r2SCAN+rVV10 predicts that Pb<sub>5</sub>S<sub>2</sub>I<sub>6</sub> [C2/m] has an effective hole mass parallel to b of 0.57 mₑ, an effective hole mass m<sub>h</sub> parallel to [101] of 1.8 mₑ and an effective mass of holes at an angle of 2° to [10−1] of 3.1 mₑ.

r2SCAN+rVV10 gives KPuBr<sub>5</sub> (potassium plutonium bromide) [C2/c] an effective hole mass m<sub>h</sub> parallel to [101] of 3.8 mₑ, an effective hole mass parallel to b of 9.3 mₑ and an effective mass of holes at an angle of 4° to [10−1] of 46 mₑ.

r2SCAN+U predicts that NaNiScF<sub>6</sub> (sodium nickel scandium fluoride) [P-31c] has a m<sub>h</sub>* along c of 32 mₑ.

r2SCAN meta-GGA gives RbTlPtF<sub>6</sub> (rubidium thallium platinum fluoride) [P312] an effective hole mass parallel to the ab plane of 13 mₑ and a m<sub>h</sub>* along c of 11 mₑ.

r2SCAN+rVV10 predicts that AlCrS<sub>3</sub> (aluminum chromium sulfide) [Cmc2<sub>1</sub>] has a hole effective mass along the a axis of 3.3 mₑ, an effective hole mass parallel to b of 3.5 mₑ and a m<sub>h</sub>* along c of 3.8 mₑ.

r2SCAN meta-GGA predicts that Ti2NiRuSb2 [I-42d] has an effective hole mass parallel to the ab plane of 1.0 mₑ and a m<sub>h</sub>* along c of 0.97 mₑ.

r2SCAN+U+rVV10 predicts that AgMoCl<sub>4</sub> (silver molybdenum chloride) [C2/c] has a m* of holes at 20° from the a-axis of 2.3 mₑ, an effective hole mass parallel to b of 3.9 mₑ and an effective mass of holes at 20° to the ab-plane normal of 14 mₑ.

r2SCAN+U gives K<sub>2</sub>RaMnV<sub>2</sub>O<sub>8</sub> [P-3m1] an effective hole mass parallel to the ab plane of 22 mₑ.

r2SCAN+rVV10 predicts that Cs<sub>2</sub>PbBr<sub>3</sub>F [Immm] has an effective hole mass parallel to b of 0.19 mₑ and a hole effective mass along the a axis of 0.46 mₑ.

r2SCAN+rVV10 gives C<sub>10</sub>H<sub>8</sub>N<sub>2</sub>O<sub>4</sub>S [P-1] a m* of holes at 11° from the a-axis of 22 mₑ.

r2SCAN meta-GGA gives PbHF3 [P21/m] a hole effective mass along the a axis of 1.2 mₑ, an effective hole mass parallel to b of 2.4 mₑ and an effective hole mass along the ab-plane normal of 4.6 mₑ.

r2SCAN meta-GGA gives Li2Cr2O7·2H2O [C2/c] an effective hole mass parallel to b of 6.9 mₑ, a hole effective mass along the a axis of 7.6 mₑ and an effective hole mass along the ab-plane normal of 20 mₑ.

r2SCAN+rVV10 gives C<sub>8</sub>H<sub>12</sub>FeK<sub>2</sub>N<sub>12</sub> [R-3] an effective hole mass parallel to the ab plane of 37 mₑ and a m<sub>h</sub>* along c of 21 mₑ.

r2SCAN meta-GGA gives BiAlGeO<sub>5</sub> [C2/c] an effective hole mass parallel to b of 0.78 mₑ, a hole effective mass at 14° from the normal to the bc plane of 1.1 mₑ and an effective hole mass along a direction tilted 14° from the c axis of 5.0 mₑ.

r2SCAN+U gives perovskite manganese metatitanate a m<sub>h</sub>* along c of 2.7 mₑ, a hole effective mass along the a axis of 5.4 mₑ and an effective hole mass parallel to b of 12 mₑ.

r2SCAN meta-GGA predicts that GdTbO2S [P3m1] has an effective hole mass parallel to the ab plane of 0.88 mₑ and a m<sub>h</sub>* along c of 4.8 mₑ.

r2SCAN+rVV10 gives WMo<sub>2</sub>Te<sub>6</sub> (tungsten molybdenum telluride) [P-6m2] an effective hole mass parallel to the ab plane of 0.80 mₑ and a m<sub>h</sub>* along c of 45 mₑ.

r2SCAN+rVV10 gives Cu<sub>2</sub>CdI<sub>4</sub> (copper cadmium iodide) [P-42m] an effective hole mass parallel to the ab plane of 1.1 mₑ and a m<sub>h</sub>* along c of 1.6 mₑ.

r2SCAN+U gives V3O7 [C2/c] an effective mass of holes at 8° to the ab-plane normal of 10 mₑ and a m* of holes at 8° from the a-axis of 40 mₑ.

r2SCAN+rVV10 predicts that orthorhombic RbLi2Sb [Pmmn] has a hole effective mass along the a axis of 0.20 mₑ, an effective hole mass parallel to b of 0.75 mₑ and a m<sub>h</sub>* along c of 13 mₑ.

r2SCAN+U gives MgMn<sub>5</sub>O<sub>9</sub>F [P1] an effective mass of holes at 17° to the ab-plane normal of 8.1 mₑ and a m* of holes at 8° from the a-axis of 20 mₑ.

r2SCAN+rVV10 predicts that NpOCl<sub>2</sub> [Immm] has an effective hole mass parallel to b of 11 mₑ, a m<sub>h</sub>* along c of 12 mₑ and a hole effective mass along the a axis of 49 mₑ.

r2SCAN meta-GGA gives FrTcF<sub>6</sub> (francium technetium fluoride) [R-3m] an effective hole mass parallel to the ab plane of 30 mₑ and a m<sub>h</sub>* along c of 26 mₑ.

r2SCAN+rVV10 predicts that Rb2SeBr2Cl4 [I4/mmm] has an effective hole mass parallel to the ab plane of 2.6 mₑ and a m<sub>h</sub>* along c of 0.78 mₑ.